Calculations on a Zn atom (bonded to 4 O; 3.57 Å from the defect) at an O vacancy (charge +2; the missing O was bonded to 1 In, 1 Ga and 1 Zn; nearest metals Ga at 2.1 Å, Zn at 2.1 Å, In at 2.5 Å, Ga at 3.0 Å and Zn at 3.4 Å) in amorphous-phase InGaZnO$_4$ with r2SCAN meta-GGA (remark: not checked against measurements; a learned potential made the glass; without the cell's charged background, about 0.2 eV higher per unit of positive charge; with the core hole its sign may differ) yield an initial-state chemical shift of the Zn 1s binding energy from its mean in the defect-free film of 0.07 eV and an initial-state zinc 1s core-electron binding energy minus that of the same atom without the defect of 0.02 eV.